{"formula": "ZnSeO3 (zinc selenite)", "sg": "No. 61", "xc": "revPBE", "remark": "it relaxed far from the starting structure", "E_f [eV atom⁻¹]": -0.95, "measured": "ZnSeO3 (phase not stated): formation enthalpy -155.9 kcal/mol (298 K)"}
{"formula": "L21-AlTiNi2", "xc": "rev-vdW-DF2", "E_f [eV atom⁻¹]": -0.64}